DFT results

3C-GaP, Ar interstitial (Ar_i)
functional: r2SCAN meta-GGA
Bader charge on Ar for defect charge state q = +2: -0.07 e
Bader charge on Ar for defect charge state q = 0: -0.17 e